According to DFT-LDA, monoclinic AlAgSiTe₂Se₂ (C2) has an energy of mixing from AgAlSiTe4 and AgAlSiSe4 in the I-4 structure of 13.84 meV/atom and a hole mass (harmonic mean over directions) of 0.273 m_e. According to DFT (PBEsol), In2TeS (Pmn21) has a formation energy of -0.36 eV per atom. At the r2SCAN meta-GGA level, rhombohedral Zn₂Cd₂CaTe₅ (R3m) (+1.5% uniaxial deformation along [0001]) shows an energy relative to the unstrained cell of 1.415 meV/atom and a uniaxial stress, positive in tension of 0.896 GPa. According to r2SCAN+D4, KNa2CaH5 (Immm) has a volume of 17.0 Å³ per atom. According to rVV10, monoclinic VHfSe₄ (P2/m) (remark: without LO-TO splitting) has a highest zone-center phonon frequency of 239 cm⁻¹. According to DFT (PBEsol), tetragonal AlVHf (P4/nmm) has a density of 8.424 g/cm³, a mean distance to the nearest neighbour of 2.654 Å, a lattice constant a of 3.688 Å, a lattice constant c of 7.432 Å and a mean distance from the Al site to its 9 nearest neighbours of 2.700 Å. At the r2SCAN+D4 level, tetragonal ordered BeCd₀.₅Zn₀.₅Te₂ (I4̄) shows a hole mass (harmonic mean over directions) of 0.285 m_e. According to r2SCAN+rVV10, MgZnPb2Br8 (C2/m) (-3% uniaxial strain along [010]) has a theoretical band gap of 2.85 eV. At the DFT (PBEsol) level, orthorhombic Al₂GaB₂As₅ (Imm2) (remark: without LO-TO splitting) shows a highest zone-center phonon frequency of 604 cm⁻¹. According to DFT-LDA, monoclinic CsH₂As (C2) has a transverse speed of sound in a polycrystal of 1.688 km/s and an elastic Debye temperature of 204.0 K. According to optB86b-vdW, tetragonal PtIrCaSi₂ (I4̄m2) has a density of states within about 0.2 eV of the Fermi level of 0.389 states/eV per atom. According to PBEsol+D3(BJ), tetragonal silicon(IV) selenide (SiSe₂) (I4̄2d) ((001) plane strained biaxially by +3.6%, remaining dimensions unchanged) has a theoretical smallest direct gap of 2.545 eV. At the BEEF-vdW level, orthorhombic rubidium bisulfide (RbHS) (Cmcm) (ε_biax = +1% in the (001) plane) shows a theoretical smallest direct gap of 3.103 eV. According to HSE06 hybrid DFT, Au2ZnSiS4 (Pmn21) (-3.6% biaxial strain in the (001) plane) has a volume of 20.7 Å³ per atom. According to PBEsol+DMFT, tetragonal GaSnCu₂P₄ (I4̄) (same cell size and shape as Cu₂SnSiP₄) has a largest lasting moment of a d shell in the paramagnet of 0.012 μB, a largest instantaneous moment of a d shell of 0.485 μB and a mass enhancement of the quasiparticles of 1.005. At the RS-DDH level, orthorhombic NbTl₃O₄ (Imm2) shows a theoretical smallest direct gap of 4.264 eV.